Simulation summary

When a Cd_Al center (site 3 of 4) in orthorhombic Al₅W₃ (#47) (Cd doping level: 20%) is calculated with DFT-PBEsol, the average DOS within approximately ±0.4 eV of the Fermi level is 0.613 states/eV per atom. We ran DFT-PBEsol on a neutral Ga_Se center (3-fold site) in lacunar spinel GaSe₈Ta₄ (26 atoms/cell) and found that its average DOS within approximately ±0.4 eV of the Fermi level is 0.389 states/eV per atom. When an Ag_Pt center in orthorhombic CoPtSi₂ (#31) (1/8 substitution) is calculated with DFT-PBEsol, the average DOS within approximately ±0.4 eV of the Fermi level is 0.272 states/eV per atom. When an As_Si center (next to 2 Pd, 4 Pt and 2 Si) in monoclinic GePdPt₃Si₃ (#6) (with 16.7% arsenic and +1.5% equibiaxial strain parallel to (100) in the ordered crystal's frame) is calculated with DFT (LDA), the average DOS within approximately ±0.4 eV of the Fermi level is 0.316 states/eV per atom.